First-principles data

Compound; Space group; Method; Remark; Result
Cd2HgSe2Te; Imm2; Stillinger-Weber (force field); without LO-TO splitting; highest optical phonon frequency at Γ 247 1/cm
Ba2Sr2Ir2O9; P-3m1; GGA-PBEsol; doubtful: the cell and its end members may not have kept one structure; ΔE_mix vs. P-3m1 Ba4Ir2O9 and P-3m1 Sr4Ir2O9 31.96 meV per atom